First-principles data

5-layer stack of MoS2 in AbA CaC AbA CaC AcA stacking, stacking listed bottom to top, anions in uppercase / LDA (remark: not checked against measurements) / mean on-site electrostatic potential of layer 2 with respect to that of layer 1 (layers labeled from the bottom): 94.3 mV / mean on-site electrostatic potential of layer 3 with respect to that of layer 2 (layers labeled from the bottom): -78.8 mV / mean on-site electrostatic potential of layer 4 with respect to that of layer 3 (layers labeled from the bottom): 78.2 mV / mean on-site electrostatic potential of layer 5 with respect to that of layer 4 (layers labeled from the bottom): -13.6 mV
5-layer stack of BN in Ab Ca Ab Bc Ca stacking, stacking listed bottom to top, anions in uppercase / LDA (remark: not checked against measurements) / mean on-site electrostatic potential of layer 2 with respect to that of layer 1 (layers labeled from the bottom): -126.4 mV / mean on-site electrostatic potential of layer 3 with respect to that of layer 2 (layers labeled from the bottom): 142.7 mV / mean on-site electrostatic potential of layer 4 with respect to that of layer 3 (layers labeled from the bottom): 147.8 mV / mean on-site electrostatic potential of layer 5 with respect to that of layer 4 (layers labeled from the bottom): 131.3 mV